r²SCAN predicts that La$_2$NiPt$_4$Ga$_3$ (P-4m2, no. 115) has a bulk/shear modulus ratio of 3.69.

r²SCAN predicts that Ca$_2$CoIr$_3$ (R-3m, no. 166) has a bulk/shear modulus ratio of 2.89.

r²SCAN gives La2PdGa3 (Fmmm) a bulk/shear modulus ratio of 3.98.

r²SCAN predicts that CaRh$_6$P$_4$ (P-6m2, no. 187) (remark: metallic, and in good metals electrons carry most of the heat) has a bulk/shear modulus ratio of 3.99 and a κ$_L$,min of 1.0 W m-1 K-1.

r²SCAN predicts that Hf$_9$Mo$_4$S (P6$_3$/mmc, no. 194) has a bulk/shear modulus ratio of 3.71.